{"compound": "6-cation-layer rutile (P42/mnm) GeO₂(110) slab in vacuum", "system": "dopants in the surface cation layer: 1 Hf for Ge in a bare 2×1 cell of 36 Å²", "method": "r²SCAN+rVV10", "remark": "not checked against measurements; the k-mesh can miss a band edge", "IE (dopant-side face) [eV]": 7.87, "ionisation potential of the surface furthest from the dopants [eV]": 8.11, "electron affinity of the surface near the dopants [eV]": 5.85, "depth of the conduction band minimum below the vacuum level of the far face [eV]": 6.09, "calculated energy band gap (counting any surface states) [eV]": 2.02}
{"compound": "unsupported 6-cation-layer Hf₀.₅Zr₀.₅O₂ (101) slab cleaved from the tetragonal P42/nmc phase", "system": "indexed on a 3.6 × 3.6 × 5.2 Å cell, Hf and Zr in alternate planes, bare, doped with 1 Y for Hf and 1 interstitial H per 45 Å² cell, dopants in the outermost cation layer", "method": "r²SCAN+rVV10", "remark": "not checked against measurements; the k-mesh can miss a band edge", "IE (dopant-side face) [eV]": 5.80, "ionisation potential of the surface furthest from the dopants [eV]": 7.15, "electron affinity of the surface near the dopants [eV]": 1.44, "depth of the conduction band minimum below the vacuum level of the far face [eV]": 2.79, "calculated energy band gap (counting any surface states) [eV]": 4.36}
{"compound": "freestanding (110)-oriented Hf₀.₅Zr₀.₅O₂ thin film 8 cation layers thick, cut from the ferroelectric orthorhombic Pca2_1 phase", "system": "polarization along c, alternating Hf/Zr cation planes, 37 Å² surface cell with 1 O added per face in a peroxo configuration", "method": "HSE06 on r²SCAN+rVV10 geometries", "remark": "not checked against measurements; the k-mesh can miss a band edge", "mean ionization potential (IP) of the top and bottom surfaces [eV]": 7.11, "E_vac − E_CBM averaged over both faces [eV]": 2.71, "calculated energy band gap (counting any surface states) [eV]": 4.40}
{"compound": "c-ZrO₂ (110) slab in vacuum (Fm-3m, 8 cation layers)", "system": "double-sided H₂O adsorption, 3 per side per 36 Å² cell", "method": "r²SCAN+rVV10", "remark": "not checked against measurements; the film left that phase as it relaxed, and what it became depends on the search; some molecules are loosely bound and turn easily; sensitive to the arrangement of H; the k-mesh can miss a band edge", "ionization energy (IE) on the side with the higher vacuum energy [eV]": 7.18, "IE (lower-E_vac face) [eV]": 5.92, "electron affinity of the surface with the higher vacuum level [eV]": 2.64, "EA (lower-vacuum-level face) [eV]": 1.38}
{"compound": "a free-standing (100) film of 6 cation layers cut from polar orthorhombic (Pca21) Hf0.5Zr0.5O2", "system": "polar axis c, Hf and Zr in alternate planes, 1×2 cell, bare, doped with 2 Lu for Hf and 1 O vacancy per 51 Å² cell, dopants in the outermost cation layer at the face with the lower vacuum level before doping", "method": "one-shot HSE06 on r²SCAN+rVV10 orbitals and geometries", "remark": "not checked against measurements; the doped film is only metastable; the k-mesh can miss a band edge; 4f levels left out", "ionisation energy at the face with the higher vacuum level before doping [eV]": 8.36, "ionisation energy at the face with the lower vacuum level before doping [eV]": 7.49, "electron affinity at the face with the higher vacuum level before doping [eV]": 3.61, "χ, face with the lower vacuum level pre-doping [eV]": 2.74, "calculated energy band gap (counting any surface states) [eV]": 4.75}
{"compound": "a free-standing (-111) film of 6 cation layers cut from monoclinic (P21/c) ZrO2", "system": "bare, doped with 2 Ga for Zr and 1 O vacancy per 44 Å² cell, dopants in the second cation layer", "method": "one-shot HSE06 on r²SCAN+rVV10 orbitals and geometries", "remark": "not checked against measurements; the k-mesh can miss a band edge", "IE (dopant-side face) [eV]": 7.70, "ionisation potential of the surface furthest from the dopants [eV]": 7.59, "electron affinity of the surface near the dopants [eV]": 2.60, "depth of the conduction band minimum below the vacuum level of the far face [eV]": 2.49, "calculated energy band gap (counting any surface states) [eV]": 5.10}
{"compound": "a free-standing (001) film of 6 cation layers cut from monoclinic (P21/c) ZrO2", "system": "2×1 cell, bare, doped with 1 Mg for Zr and 1 O vacancy per 54 Å² cell, dopants in the second cation layer", "method": "one-shot HSE06 on r²SCAN+rVV10 orbitals and geometries", "remark": "not checked against measurements; the k-mesh can miss a band edge", "IE (dopant-side face) [eV]": 8.75, "ionisation potential of the surface furthest from the dopants [eV]": 8.87, "electron affinity of the surface near the dopants [eV]": 3.20, "depth of the conduction band minimum below the vacuum level of the far face [eV]": 3.32, "calculated energy band gap (counting any surface states) [eV]": 5.55}
{"compound": "a free-standing (001) film of 6 cation layers cut from monoclinic (P21/c) HfO2", "system": "2×1 cell, bare, doped with 2 Lu for Hf and 1 O vacancy per 53 Å² cell, dopants in the second cation layer", "method": "r²SCAN+rVV10", "remark": "not checked against measurements; includes a move of the O vacancy to the surface; the k-mesh can miss a band edge; 4f levels left out", "IE (dopant-side face) [eV]": 6.34, "ionisation potential of the surface furthest from the dopants [eV]": 7.41, "electron affinity of the surface near the dopants [eV]": 2.77, "depth of the conduction band minimum below the vacuum level of the far face [eV]": 3.83, "calculated energy band gap (counting any surface states) [eV]": 3.57}
{"compound": "unsupported 6-cation-layer HfO₂ (001) slab cleaved from the monoclinic P21/c phase", "system": "dopants in the middle layers: 1 Ce for Hf in a bare 2×1 cell of 53 Å²", "method": "one-shot HSE06 on r²SCAN+rVV10 orbitals and geometries", "remark": "not checked against measurements; the k-mesh can miss a band edge", "mean ionization potential (IP) of the top and bottom surfaces [eV]": 8.18, "E_vac − E_CBM averaged over both faces [eV]": 3.51, "calculated energy band gap (counting any surface states) [eV]": 4.66}
{"compound": "unsupported 6-cation-layer ZrO₂ (101) slab cleaved from the tetragonal P42/nmc phase", "system": "orientation indexed to a 3.6 × 3.6 × 5.2 Å cell, each surface covered with 2 H₂O, 1 substitutional Sr at Zr sites with 1 vacant O site in each 45 Å² lateral cell, dopants in the middle of the slab", "method": "r²SCAN+rVV10", "remark": "not checked against measurements; sensitive to the arrangement of H; the k-mesh can miss a band edge", "ionization energy (IE) on the side with the higher vacuum energy [eV]": 6.98, "IE (lower-E_vac face) [eV]": 6.85, "electron affinity of the surface with the higher vacuum level [eV]": 2.49, "EA (lower-vacuum-level face) [eV]": 2.36, "calculated energy band gap (counting any surface states) [eV]": 4.49}
{"compound": "a free-standing (101) film of 6 cation layers cut from tetragonal (P42/nmc) ZrO2", "system": "indexed on a 3.6 × 3.6 × 5.2 Å cell, bare, doped with 2 Sm for Zr and 1 O vacancy per 45 Å² cell, dopants in the middle layers", "method": "r²SCAN+rVV10", "remark": "not checked against measurements; the doped film is only metastable; the k-mesh can miss a band edge; 4f levels left out", "ionization energy (IE) on the side with the higher vacuum energy [eV]": 7.16, "IE (lower-E_vac face) [eV]": 7.11, "electron affinity of the surface with the higher vacuum level [eV]": 2.96, "EA (lower-vacuum-level face) [eV]": 2.90, "calculated energy band gap (counting any surface states) [eV]": 4.20}
{"compound": "freestanding (100)-oriented HfO₂ thin film 6 cation layers thick, cut from the ferroelectric orthorhombic Pca2_1 phase", "system": "polar axis c, 1×2 cell, bare, 2 Nd for Hf and 1 O vacancy per 51 Å² cell, dopants in the middle layers", "method": "one-shot HSE06 on r²SCAN+rVV10 orbitals and geometries", "remark": "not checked against measurements; the doped film is only metastable; the k-mesh can miss a band edge; 4f levels left out", "ionization energy (IE) on the side with the higher vacuum energy [eV]": 8.44, "IE (lower-E_vac face) [eV]": 7.67, "electron affinity of the surface with the higher vacuum level [eV]": 4.19, "EA (lower-vacuum-level face) [eV]": 3.43, "calculated energy band gap (counting any surface states) [eV]": 4.25}
{"compound": "unsupported 6-cation-layer Hf₀.₅Zr₀.₅O₂ (001) slab cleaved from the monoclinic P21/c phase", "system": "Hf and Zr in alternate planes, 2×1 cell, bare, doped with 1 Ti for Hf per 53 Å² cell, dopants in the second cation layer at the face with the lower vacuum level before doping", "method": "one-shot HSE06 on r²SCAN+rVV10 orbitals and geometries", "remark": "not checked against measurements; the k-mesh can miss a band edge", "ionisation energy at the face with the higher vacuum level before doping [eV]": 8.60, "ionisation energy at the face with the lower vacuum level before doping [eV]": 8.12, "electron affinity at the face with the higher vacuum level before doping [eV]": 3.63, "χ, face with the lower vacuum level pre-doping [eV]": 3.15, "calculated energy band gap (counting any surface states) [eV]": 4.97}
{"compound": "freestanding (111)-oriented HfO₂ thin film 6 cation layers thick, cut from the ferroelectric orthorhombic Pca2_1 phase", "system": "P ∥ c, 1 OH⁻ (positive face) and 1 H⁺ (negative face) per 45 Å² cell, with 2 La in place of Hf and 1 missing O, dopants in the midplane layers", "method": "one-shot HSE06 on r²SCAN+rVV10 orbitals and geometries", "remark": "not checked against measurements; sensitive to the arrangement of H; the k-mesh can miss a band edge", "surface ionization energy at the positive end of the polarization [eV]": 7.29, "ionisation potential at the negatively polarised face [eV]": 6.76, "E_vac − E_CBM at the positive polar face [eV]": 1.97, "χ (P⁻ surface) [eV]": 1.44, "calculated energy band gap (counting any surface states) [eV]": 5.32}
{"compound": "unsupported 6-cation-layer HfO₂ (1̄11) slab cleaved from the monoclinic P21/c phase", "system": "with 2 H2O taken up on each face, doped with 2 N for O and 1 O vacancy per 44 Å² cell, dopants in the second cation layer", "method": "r²SCAN+rVV10", "remark": "not checked against measurements; sensitive to the arrangement of H; the k-mesh can miss a band edge", "IE (dopant-side face) [eV]": 6.42, "ionisation potential of the surface furthest from the dopants [eV]": 6.11, "electron affinity of the surface near the dopants [eV]": 2.92, "depth of the conduction band minimum below the vacuum level of the far face [eV]": 2.60, "calculated energy band gap (counting any surface states) [eV]": 3.51}
{"compound": "freestanding (111)-oriented ZrO₂ thin film 6 cation layers thick, cut from the ferroelectric orthorhombic Pca2_1 phase", "system": "polar axis c, 1×2 cell, 2 OH⁻ on the positive face and 2 H⁺ on the negative face, doped with 1 Si for Zr per 92 Å² cell, dopants in the middle layers", "method": "r²SCAN+rVV10", "remark": "not checked against measurements; sensitive to the arrangement of H; the k-mesh can miss a band edge", "surface ionization energy at the positive end of the polarization [eV]": 6.17, "ionisation potential at the negatively polarised face [eV]": 6.31, "E_vac − E_CBM at the positive polar face [eV]": 2.06, "χ (P⁻ surface) [eV]": 2.20, "calculated energy band gap (counting any surface states) [eV]": 4.11}
{"compound": "a free-standing (101) film of 6 cation layers cut from tetragonal (P42/nmc) HfO2", "system": "indexed on a 3.6 × 3.6 × 5.2 Å cell, with 2 H2O taken up on each face, doped with 2 Al for Hf and 1 O vacancy per 45 Å² cell, dopants in the middle layers", "method": "one-shot HSE06 on r²SCAN+rVV10 orbitals and geometries", "remark": "not checked against measurements; sensitive to the arrangement of H; the k-mesh can miss a band edge", "ionisation energy at the face with the higher vacuum level before doping [eV]": 6.83, "ionisation energy at the face with the lower vacuum level before doping [eV]": 7.72, "electron affinity at the face with the higher vacuum level before doping [eV]": 1.74, "χ, face with the lower vacuum level pre-doping [eV]": 2.64, "calculated energy band gap (counting any surface states) [eV]": 5.08}
{"compound": "unsupported 6-cation-layer Hf₀.₅Zr₀.₅O₂ (001) slab cleaved from the monoclinic P21/c phase", "system": "2×1 cell with Hf and Zr in alternating planes, unpassivated surfaces, 2 Sm replacing Hf and 1 O vacancy per 53-Å² cell, dopants in the outer cation layer at the side with the lower vacuum level before doping", "method": "one-shot HSE06 on r²SCAN+rVV10 orbitals and geometries", "remark": "not checked against measurements; the k-mesh can miss a band edge; 4f levels left out", "ionisation energy at the face with the higher vacuum level before doping [eV]": 8.85, "ionisation energy at the face with the lower vacuum level before doping [eV]": 6.93, "electron affinity at the face with the higher vacuum level before doping [eV]": 3.85, "χ, face with the lower vacuum level pre-doping [eV]": 1.93, "calculated energy band gap (counting any surface states) [eV]": 5.00}
{"compound": "a free-standing (11-20) film of 8 cation layers cut from hexagonal (P-3m1) La2O3", "system": "indexed on a 3.9 × 3.9 × 6.1 Å cell, with 2 HF taken up on each face per 41 Å² cell", "method": "one-shot HSE06 on r²SCAN+rVV10 orbitals and geometries", "remark": "this method missed its lab check; sensitive to the arrangement of H; the k-mesh can miss a band edge", "ionization energy from the bulk VBM averaged over both surfaces [eV]": 5.89}
{"compound": "self-supporting (101)-cut sheet of tetragonal anatase (I41/amd) TiO₂ made up of 6 layers of cations", "system": "2×1 cell, bare, 1 La_Ti + 1 H_i per 39 Å² cell, dopants in the second cation layer", "method": "r²SCAN+rVV10", "remark": "not checked against measurements; the k-mesh can miss a band edge", "IE (dopant-side face) [eV]": 7.41, "ionisation potential of the surface furthest from the dopants [eV]": 7.60, "electron affinity of the surface near the dopants [eV]": 4.81, "depth of the conduction band minimum below the vacuum level of the far face [eV]": 5.00, "calculated energy band gap (counting any surface states) [eV]": 2.60}
{"compound": "freestanding SnO₂ thin film with (100) surfaces and 3 cation layers derived from the orthorhombic α-PbO₂-type structure (Pbcn)", "system": "indices in the a, b, c = 4.7, 5.7, 5.2 Å setting, adsorbate-free", "method": "HSE06 on r²SCAN+rVV10 geometries", "remark": "this method missed its lab check; the k-mesh can miss a band edge", "ionization energy from the bulk VBM averaged over both surfaces [eV]": 9.80}
{"compound": "6-cation-layer rutile (P42/mnm) TiO₂(110) slab in vacuum", "system": "2×1 lateral cell (38 Å²), no adsorbates, 1 substitutional Al at Ti sites and 1 H_i, dopants in the film centre", "method": "one-shot HSE06 on r²SCAN+rVV10 orbitals and geometries", "remark": "not checked against measurements; the k-mesh can miss a band edge", "ionization energy (IE) on the side with the higher vacuum energy [eV]": 8.41, "IE (lower-E_vac face) [eV]": 8.21}
{"compound": "free-standing rock-salt (Fm-3m) MgO(100) slab with 7 cation layers", "system": "dopants in the surface cation layer: 1 Ba for Mg in a bare 3×3 cell of 79 Å²", "method": "one-shot HSE06 on r²SCAN+rVV10 orbitals and geometries", "remark": "not checked against measurements; the k-mesh can miss a band edge", "IE (dopant-side face) [eV]": 4.88, "ionisation potential of the surface furthest from the dopants [eV]": 6.26, "electron affinity of the surface near the dopants [eV]": 0.72, "depth of the conduction band minimum below the vacuum level of the far face [eV]": 2.10, "calculated energy band gap (counting any surface states) [eV]": 4.16}
{"compound": "a free-standing (100) film of 8 cation layers cut from rock salt (Fm-3m) ZnO", "system": "2×2 cell, with 2 HF taken up on each face per 36 Å² cell", "method": "one-shot HSE06 on r²SCAN+rVV10 orbitals and geometries", "remark": "this method missed its lab check; sensitive to the arrangement of H; the k-mesh can miss a band edge", "ionization energy from the bulk VBM averaged over both surfaces [eV]": 5.31}
{"compound": "unsupported w-GaN(0001) film (P6_3mc, 7 cation layers)", "system": "2×2 supercell, 3 × (OH⁻ on the +P face, H⁺ on the −P face), 1 Y_Ga per 35 Å² cell in the outermost −P cation layer", "method": "r²SCAN+rVV10", "remark": "not checked against measurements; sensitive to the arrangement of H; the k-mesh can miss a band edge", "surface ionization energy at the positive end of the polarization [eV]": 5.12, "ionisation potential at the negatively polarised face [eV]": 4.50, "E_vac − E_CBM at the positive polar face [eV]": 2.93, "χ (P⁻ surface) [eV]": 2.31, "calculated energy band gap (counting any surface states) [eV]": 2.19}
{"compound": "a free-standing (001) film of 6 cation layers cut from polar orthorhombic (Pca21) ZrO2", "system": "polar axis c, 1×2 cell, with 2 × (OH⁻ added on the positive face and H⁺ added on the negative face), doped with 1 Ba for Zr and 1 O vacancy per 53 Å² cell, dopants in the outermost cation layer at the polarization's negative face", "method": "one-shot HSE06 on r²SCAN+rVV10 orbitals and geometries", "remark": "not checked against measurements; includes a lasting rearrangement of the host; sensitive to the arrangement of H; the k-mesh can miss a band edge", "surface ionization energy at the positive end of the polarization [eV]": 7.45, "ionisation potential at the negatively polarised face [eV]": 7.11, "E_vac − E_CBM at the positive polar face [eV]": 2.21, "χ (P⁻ surface) [eV]": 1.87, "calculated energy band gap (counting any surface states) [eV]": 5.24}
{"compound": "a free-standing (0001) film of 6 cation layers cut from hexagonal (P-3m1) La2O3", "system": "indexed on a 3.9 × 3.9 × 6.1 Å cell, 2×2 cell, bare, doped with 1 Al for La per 53 Å² cell, dopants in the middle layers", "method": "r²SCAN+rVV10", "remark": "not checked against measurements; the k-mesh can miss a band edge", "ionization energy (IE) on the side with the higher vacuum energy [eV]": 5.64, "IE (lower-E_vac face) [eV]": 5.09, "electron affinity of the surface with the higher vacuum level [eV]": 1.72, "EA (lower-vacuum-level face) [eV]": 1.17, "calculated energy band gap (counting any surface states) [eV]": 3.92}
{"compound": "unsupported 6-cation-layer ZrO₂ (111) slab cleaved from the monoclinic P21/c phase", "system": "unpassivated, 1 Al on Zr sites plus 1 interstitial H per 49 Å² surface cell, dopants in the top cation layer", "method": "r²SCAN+rVV10", "remark": "not checked against measurements; includes a lasting rearrangement of the host; the k-mesh can miss a band edge", "IE (dopant-side face) [eV]": 6.71, "ionisation potential of the surface furthest from the dopants [eV]": 7.11, "electron affinity of the surface near the dopants [eV]": 2.49, "depth of the conduction band minimum below the vacuum level of the far face [eV]": 2.90, "calculated energy band gap (counting any surface states) [eV]": 4.22}
{"compound": "self-supporting (100)-cut sheet of tetragonal anatase (I41/amd) TiO₂ made up of 8 layers of cations", "system": "2×1 cell, on both faces each of 2 O replaced by 2 Cl, 72 Å² cell", "method": "r²SCAN+rVV10", "remark": "the same calculation in HSE06 missed its lab check; the k-mesh can miss a band edge", "ionization energy from the bulk VBM averaged over both surfaces [eV]": 8.80}
{"compound": "unsupported 6-cation-layer Hf₀.₅Zr₀.₅O₂ (001) slab cleaved from the monoclinic P21/c phase", "system": "2×1 cell with Hf and Zr in alternating planes, unpassivated surfaces, 1 Mg replacing Hf and 1 O vacancy per 53-Å² cell, dopants in the outer cation layer at the side with the lower vacuum level before doping", "method": "one-shot HSE06 on r²SCAN+rVV10 orbitals and geometries", "remark": "not checked against measurements; the k-mesh can miss a band edge", "ionisation energy at the face with the higher vacuum level before doping [eV]": 8.75, "ionisation energy at the face with the lower vacuum level before doping [eV]": 7.69, "electron affinity at the face with the higher vacuum level before doping [eV]": 3.26, "χ, face with the lower vacuum level pre-doping [eV]": 2.20, "calculated energy band gap (counting any surface states) [eV]": 5.49}
{"compound": "unsupported 6-cation-layer ZrO₂ (001) slab cleaved from the monoclinic P21/c phase", "system": "2×1, no adsorbates, 2 Y_Zr + 1 V_O / 54 Å², dopants mid-film", "method": "one-shot HSE06 on r²SCAN+rVV10 orbitals and geometries", "remark": "not checked against measurements; the doped film is only metastable; the k-mesh can miss a band edge", "ionization energy (IE) on the side with the higher vacuum energy [eV]": 8.90, "IE (lower-E_vac face) [eV]": 8.85, "electron affinity of the surface with the higher vacuum level [eV]": 3.72, "EA (lower-vacuum-level face) [eV]": 3.66, "calculated energy band gap (counting any surface states) [eV]": 5.19}
{"compound": "6-cation-layer rutile (P42/mnm) TiO₂(110) slab in vacuum", "system": "2x1 cell, bare film, Y-doped at 2 Ti sites with 1 O vacancy, cell area 38 Å², dopants in the 2nd cation layer", "method": "one-shot HSE06 on r²SCAN+rVV10 orbitals and geometries", "remark": "not checked against measurements; the k-mesh can miss a band edge", "IE (dopant-side face) [eV]": 8.62, "ionisation potential of the surface furthest from the dopants [eV]": 8.38}